DFT results

DFT (r2SCAN) predicts that the (012) C4FeK2O4 surface [Fddd] (no spin) (remark: perhaps lowered by a distortion) has a surface energy of 0.21 J m-2.

r2SCAN+U gives the (110) surface of CuCrTeO6 [P42nm] a surface energy of 0.74 J m-2.

DFT (r2SCAN) predicts that the (101) surface of L10 PdAg [P4/mmm] has a surface energy of 1.20 J m-2.

r2SCAN+rVV10 predicts that the (013) Ga7P8SbSe32 surface [I222] (remark: may be polar) has a surface energy of 0.30 J m-2.

DFT-PBEsol gives the (110) C15 Ir2Nd surface a surface energy of 2.12 J m-2.

DFT (r2SCAN) gives a (100) slab of praseodymium nickel silicide Pr3Ni6Si2 [Im-3m] (no spin) a surface energy of 1.35 J m-2.

DFT (r2SCAN) predicts that a (111) slab of La8Ir24AuGa15 intermetallic [Cmm2] has a surface energy of 1.68 J m-2.

DFT (r2SCAN) predicts that a (20-1) slab of nickel germanide Ni5Ge3 [C2/c] (no spin) has a surface energy of 1.53 J m-2.

DFT (r2SCAN) gives the (100) surface of SmZn12 [I4/mmm] a surface energy of 1.18 J m-2.

r2SCAN+rVV10 predicts that a (110) slab of vanadium (V) [Im-3m] has a surface energy of 2.93 J m-2. Experimentally, V (bcc, Im-3m) has a mean surface energy of 2.5 J/m².

DFT (r2SCAN) predicts that the (101) Ag2HgO4Si surface [I-4] (remark: perhaps lowered by a distortion) has a surface energy of 0.45 J m-2.

r2SCAN+rVV10 predicts that the (110) surface of CaLa2Te4 [P2/m] has a surface energy of 0.54 J m-2.